InAlP<sub>2</sub> in Pmn2<sub>1</sub>, #31 by SCAN -> hole effective mass (harmonic mean over directions) 0.339 m_e
Heusler FeCo2Ge in Fm-3m by DFT-LDA -> lowest optical phonon frequency at Γ (imaginary shown as negative) 214.8 cm-1
Mo<sub>3</sub>WS<sub>8</sub> in Imm2, #44, uniaxially strained by +1.5% along [100] by DFT-LDA -> hole effective mass (harmonic mean over directions) 0.637 m_e, energy relative to the unstrained structure 2.702 meV atom⁻¹, uniaxial stress σ (positive in tension) 3.323 GPa
Ni4Cu3Al7 in P3m1 by MACE-MPA-0 (machine-learned potential) -> B<sub>0</sub> 112 GPa